Simulation summary

R3m MoS₂(0001) grown on Fm3̄m Na₂O(110)
functional: r2SCAN+rVV10
work of separation: 0.46 J/m²
shortest distance across: 2.86 Å
interface dipole: 1.13 eV

F-43m InP(110) on P-4m2 AlInAs2(100) [zincblende (110)]
functional: r2SCAN+rVV10
work of separation: 1.82 J/m²
shortest distance across: 2.37 Å
interface dipole: -0.10 eV

F4̄3m TiPtGe(110) grown on Pmc2₁ ScAlN₂(010) [wurtzite (10-10)]
functional: r2SCAN+rVV10
work of separation: 2.66 J/m²
shortest distance across: 1.95 Å
interface dipole: 2.12 eV

R3̄m KNdS₂(101̄4) grown on P4̄m2 InGaAs₂(100) [zincblende (110)]
functional: r2SCAN+rVV10
work of separation: 0.57 J/m²
shortest distance across: 2.65 Å
interface dipole: -1.22 eV

Ni(111)/Na₂O(110) (antifluorite structure)
functional: r2SCAN+rVV10
remark: this method failed a lab check: a work of adhesion's change between two substrates
work of separation: 1.23 J/m²
work of adhesion (at most twice the metal's surface energy): 1.23 J/m²
contact angle: 120 degrees

Im3̄m Ta(110) grown on R3̄m KTbS₂(101̄4)
functional: r2SCAN+rVV10
remark: this method failed a lab check: work of separation
work of separation: 1.36 J/m²

Na(110)/YF₃(111) (β-YF3 structure)
functional: r2SCAN+rVV10
remark: this method failed a lab check: a work of adhesion's change between two substrates
work of separation: 0.43 J/m²
work of adhesion (at most twice the metal's surface energy): 0.43 J/m²
contact angle: 50 degrees

Fm3̄m Co(100) grown on I4̄2d AgAlS₂(103)
functional: r2SCAN+rVV10
remark: this method failed a lab check: work of separation
work of separation: 1.83 J/m²

P-4m2 InGaAs2(112) [zincblende (110)] on Fd-3m Ge(110), fit 3
functional: r2SCAN+rVV10
work of separation: 1.97 J/m²
shortest distance across: 2.44 Å
interface dipole: -0.24 eV

Fm3̄m HfC(100) grown on P3̄m1 Mg₃Sb₂(0001)
functional: r2SCAN+rVV10
remark: this method failed a lab check: work of separation
work of separation: 1.39 J/m²

P4₂/nmc ZrO₂(001) grown on I4̄2m Cu₂ZnGeS₄(001)
functional: r2SCAN+rVV10
work of separation: 0.91 J/m²
shortest distance across: 2.07 Å
interface dipole: -0.23 eV

I4/mmm Sr₄As₂O(101) grown on P3̄m1 Ge₂Sb₂Te₅(0001)
functional: r2SCAN+rVV10
work of separation: 0.61 J/m²
shortest distance across: 2.63 Å
interface dipole: -1.69 eV